Computed values

* FrLiS (space group P4/nmm): r2SCAN+rVV10 hydrostatic bulk modulus 23.4 GPa
* C₆MgN₆Na₄S₆ (space group P3̄1c): r²SCAN hydrostatic bulk modulus 13.5 GPa